DFT results

crystal	space group	theory	remark	K/G	longitudinal elastic wave velocity (v_l) [km/s]	sound velocity v_T (shear mode) [km/s]	Debye sound velocity v_D [km/s]	θ_Debye [K]	κ_L,min [W/(m·K)]
Sr3Bi2Se6	R-3m	r2SCAN+rVV10	-	1.62	3.50	2.03	2.26	217	0.44
Hf₆PdAs₂ (hafnium palladium arsenide)	P6̄2m, #189	r2SCAN meta-GGA	metallic, and in good metals electrons carry most of the heat	1.83	4.43	2.49	2.77	308	0.73
SrYAgF₆ (strontium yttrium silver fluoride)	P3̄1c, #163	r2SCAN meta-GGA	-	3.69	4.14	1.85	2.08	239	0.64
ScC (scandium carbide)	Pnma, #62	r2SCAN meta-GGA	metallic, and in good metals electrons carry most of the heat	1.58	8.85	5.19	5.75	740	2.0
MgGaAlTe₃Se	P1, #1	r2SCAN+rVV10	-	1.86	3.56	1.99	2.22	212	0.43
Cu2ZnSnTeSe3	Cm	r2SCAN+rVV10	-	2.49	4.09	2.09	2.35	242	0.55
WC-type MoN	-	r2SCAN meta-GGA	metallic, and in good metals electrons carry most of the heat	2.06	8.21	4.46	4.97	686	2.0
LiBa₂AlS₄ (lithium barium aluminum sulfide)	P2₁/m, #11	r2SCAN+rVV10	-	1.95	4.68	2.58	2.88	295	0.65
BaAg₂Ga₅ intermetallic	Immm, #71	r2SCAN meta-GGA	metallic, and in good metals electrons carry most of the heat	2.53	3.62	1.84	2.06	222	0.53
C22H24Er2O16	P-1	r2SCAN+rVV10	-	3.10	4.46	2.12	2.38	335	1.1
PdAgSn₂ intermetallic	P3̄m1, #164	r2SCAN meta-GGA	metallic, and in good metals electrons carry most of the heat	3.70	3.64	1.62	1.83	196	0.49
Cs2H2P2O7	C2/c	r2SCAN meta-GGA	-	2.50	3.27	1.67	1.87	222	0.58
BaZn₂Ti₂O₇ (barium zinc titanium oxide)	Imm2, #44	r2SCAN meta-GGA	-	2.84	5.49	2.69	3.02	386	1.1
ScZr2Au	P4mm	r2SCAN meta-GGA	metallic, and in good metals electrons carry most of the heat	2.29	4.33	2.28	2.55	272	0.64
NaAl(CO₃)(OH)₂	Imma, #74	r2SCAN meta-GGA	-	2.51	6.17	3.15	3.53	492	1.5
C₃H₉Cl₃MnN₂O₂	Pca2₁, #29	r2SCAN+U+rVV10	-	2.65	4.00	2.01	2.25	294	0.86